Computed values

When gaseous MnS2⁻ (quintet, anion of: manganese disulfide) is calculated with ωB97X-D3(BJ), the min. Mn-S distance (centre to ligand) is 2.122 Å, the maximum centre-to-ligand Mn–S distance is 2.204 Å and the S–Mn–S interatomic angle is 180 °.